With HSE06 on r2SCAN geometries, we obtain for an O atom (bonded to 3 In and 1 Zn; 3.46 Å from the defect) at an O vacancy (charge 0; the missing O was bonded to 1 In, 1 Ga and 2 Zn; nearest metals Ga at 1.6 Å, Zn at 1.9 Å, Zn at 2.5 Å, In at 2.5 Å and Ga at 3.5 Å) in amorphous InGaZnO4 quenched at 3 K/ps (remark: such values missed their lab check; a learned potential made the glass; the sign means little, as η is near 1) a ¹⁷O QCC (C_Q) of 2.34 MHz.
Calculations on an O atom (bonded to 3 In and 1 Zn; 3.91 Å from the defect) at interstitial H (charge -1; as a hydroxyl; nearest metals In at 2.6 Å, In at 2.7 Å, In at 2.8 Å, In at 2.8 Å and Zn at 3.1 Å) in amorphous In-Ga-Zn oxide (In:Ga:Zn = 4:2:3) with r²SCAN (remark: such values missed their lab check; a learned potential made the glass; it may ionize in a larger cell; metals trap two of the electrons, and in HSE06 such forms are almost never as stable as charge +1; includes a lasting rearrangement of the glass; the sign means little, as η is near 1) yield a ¹⁷O QCC (C_Q) of 2.37 MHz and a quadrupolar asymmetry of 0.91.
Calculations on an O atom (neighbours Ga at 1.86 Å (which has 4 O), In at 2.06 Å (5 O), In at 2.17 Å (3 O); 3.22 Å from the defect) at an O vacancy (charge 0; the missing O was bonded to 3 In; nearest metals In at 1.4 Å, In at 2.1 Å, In at 2.2 Å, In at 3.2 Å and In at 3.6 Å) in amorphous InGaZnO_x (In/Ga/Zn molar ratio 10/1/1) with r²SCAN (remark: such values missed their lab check; a learned potential made the glass) yield a ¹⁷O QCC (C_Q) of 6.02 MHz and a quadrupolar asymmetry of 0.35.
Calculations on an O atom (bonded to 1 In, 1 Ga and 1 Zn; 3.54 Å from the defect) at interstitial H (charge +1; as a hydroxyl; nearest metals In at 2.3 Å, In at 2.6 Å, Zn at 2.6 Å, In at 2.6 Å and In at 2.8 Å) in amorphous InGaZnO_x (In/Ga/Zn molar ratio 4/1/1) with r²SCAN (remark: such values missed their lab check; a learned potential made the glass) yield a ¹⁷O QCC (C_Q) of 3.96 MHz and a quadrupolar asymmetry of 0.56.
Calculations on an O atom (bonded to 1 In and 2 Ga; 3.96 Å from the defect) at an O vacancy holding one H (charge +1; as H on metal; the missing O was bonded to 3 Ga; nearest metals Ga at 1.7 Å, Ga at 1.9 Å, Ga at 2.0 Å, Zn at 3.5 Å and Zn at 3.5 Å) in amorphous InGaZnO_x (In/Ga/Zn molar ratio 1/3/2) with HSE06 on r2SCAN geometries (remark: such values missed their lab check; a learned potential made the glass) yield a ¹⁷O QCC (C_Q) of 5.77 MHz.
Calculations on an O atom (bonded to 2 Ga and 1 Zn at 1.84 to 2.01 Å) in a-Ga-Zn-O (cation ratio Ga:Zn = 2:1) (defect-free quenched configuration #2) with HSE06 on r2SCAN geometries (remark: such values missed their lab check; a learned potential made the glass) yield a ¹⁷O QCC (C_Q) of 5.60 MHz.
With LAK on r2SCAN geometries, we obtain for an O atom (bonded to 2 In, 1 Ga and 1 Zn; to 2 In and 1 Ga without the defect; 2.84 Å from the defect) at an O vacancy holding two H (charge 0; as two H on metals; the missing O was bonded to 2 In and 2 Zn; nearest metals Zn at 1.8 Å, In at 2.2 Å, In at 2.4 Å, Zn at 3.0 Å and Ga at 3.4 Å) in amorphous In-Ga-Zn oxide (In:Ga:Zn = 1:1:2) (remark: such values missed their lab check; a learned potential made the glass) a ¹⁷O QCC (C_Q) of -1.74 MHz.
With r²SCAN, we obtain for an O atom (bonded to 4 Zn at 1.90 to 2.06 Å) in amorphous In-Zn oxide (In:Zn = 1:3) (defect-free, quenched sample 2) (remark: such values missed their lab check; a learned potential made the glass) a ¹⁷O QCC (C_Q) of 1.49 MHz and a quadrupolar asymmetry of 0.81.
With r²SCAN, we obtain for an O atom (bonded to 3 In; 3.10 Å from the defect) at interstitial H (charge -1; as H on metal; nearest metals Zn at 1.6 Å, In at 1.8 Å, In at 3.2 Å, In at 3.4 Å and Ga at 3.5 Å) in amorphous InGaZnO_x (In/Ga/Zn molar ratio 2/1/1) (remark: such values missed their lab check; a learned potential made the glass; usually not the lowest form at this charge; includes a lasting rearrangement of the glass) a ¹⁷O QCC (C_Q) of 4.01 MHz and a quadrupolar asymmetry of 0.54.
With r²SCAN, we obtain for an O atom (bonded to 3 Ga; 2.58 Å from the defect) at an O vacancy (charge 0; the missing O was bonded to 1 Ga and 2 Zn; nearest metals Ga at 1.5 Å, Zn at 1.6 Å, Zn at 2.0 Å, Ga at 3.1 Å and Zn at 3.6 Å) in a-Ga-Zn-O (cation ratio Ga:Zn = 1:2) (remark: such values missed their lab check; a learned potential made the glass) a ¹⁷O QCC (C_Q) of 4.48 MHz and a quadrupolar asymmetry of 0.48.
With HSE06 on r2SCAN geometries, we obtain for an O atom (bonded to 2 In and 2 Zn at 1.92 to 2.25 Å) in amorphous In-Ga-Zn oxide (In:Ga:Zn = 5:1:6) (defect-free, quenched sample 1) (remark: such values missed their lab check; a learned potential made the glass; the sign means little, as η is near 1) a ¹⁷O QCC (C_Q) of 1.96 MHz.
Calculations on an O atom (bonded to 2 In, 1 Ga and 1 Zn; 2.55 Å from the defect) at an O vacancy holding one H (charge +1; as H on metal; the missing O was bonded to 3 In and 1 Ga; nearest metals In at 1.9 Å, In at 2.5 Å, In at 2.6 Å, Ga at 2.7 Å and Zn at 3.0 Å) in amorphous InGaZnO_x (In/Ga/Zn molar ratio 1/2/1) with HSE06 on r2SCAN geometries (remark: such values missed their lab check; a learned potential made the glass; includes a lasting rearrangement of the glass) yield a ¹⁷O QCC (C_Q) of -2.24 MHz.
With HSE06 on r2SCAN geometries, we obtain for an O atom (bonded to 2 In and 1 Ga; 2.72 Å from the defect) at an O vacancy holding one H (charge -1; as H on metal; the missing O was bonded to 2 In and 1 Ga; nearest metals Ga at 1.8 Å, In at 2.2 Å, In at 2.4 Å, Ga at 3.4 Å and Zn at 3.5 Å) in amorphous In-Ga-Zn oxide (In:Ga:Zn = 3:1:2) (remark: such values missed their lab check; a learned potential made the glass; it may ionize in a larger cell; metals trap two of the electrons, and in HSE06 such forms are almost never as stable as charge +1) a ¹⁷O QCC (C_Q) of 5.32 MHz.
Calculations on an O atom (bonded to 3 Ga; 3.15 Å from the defect) at interstitial H (charge +1; as a hydroxyl; nearest metals Ga at 2.3 Å, Ga at 2.6 Å, Ga at 2.6 Å, Ga at 2.7 Å and Ga at 2.9 Å) in a-In-Ga-O (cation ratio In:Ga = 1:5) with HSE06 on r2SCAN geometries (remark: such values missed their lab check; a learned potential made the glass) yield a ¹⁷O QCC (C_Q) of 5.69 MHz.
With LAK on r2SCAN geometries, we obtain for an O atom (bonded to 2 In and 1 Ga; 3.22 Å from the defect) at an O vacancy (charge 0; the missing O was bonded to 2 In and 1 Ga; nearest metals In at 1.6 Å, In at 1.8 Å, Ga at 2.2 Å, Ga at 3.6 Å and Ga at 3.7 Å) in amorphous In-Ga oxide (In:Ga = 1:1) (remark: such values missed their lab check; a learned potential made the glass) a ¹⁷O QCC (C_Q) of 4.42 MHz.
Calculations on an O atom (bonded to 2 In, 1 Ga and 1 Zn at 1.83 to 2.47 Å) in amorphous InGaZnO_x (In/Ga/Zn molar ratio 2/2/1) (defect-free quenched configuration #8) with LAK on r2SCAN geometries (remark: such values missed their lab check; a learned potential made the glass) yield a ¹⁷O QCC (C_Q) of 3.96 MHz.
With HSE06 on r2SCAN geometries, we obtain for an O atom (bonded to 3 In and 1 Zn; 3.14 Å from the defect) at an O vacancy (charge 0; the missing O was bonded to 2 In and 2 Zn; nearest metals In at 1.8 Å, In at 2.2 Å, Zn at 2.4 Å, Zn at 3.0 Å and Zn at 3.4 Å) in amorphous InGaZnO_x (In/Ga/Zn molar ratio 1/1/4) (remark: such values missed their lab check; a learned potential made the glass; it may ionize in a larger cell) a ¹⁷O QCC (C_Q) of 2.82 MHz.